When gaseous Zr(OtBu)2 (name: bis(tert-butoxo)zirconium) is calculated with ωB97X-D3(BJ), the Zr–O interatomic distance (central atom to ligand) is 1.897 Å and the O–Zr–O angle is 124 deg.